Zr2NbC3 in Immm; LDA (VWN) (remark: doubtful: it includes the strain energy of another functional's geometry); energy of mixing from ZrC and NbC in the Fm-3m structure -15.16 meV/atom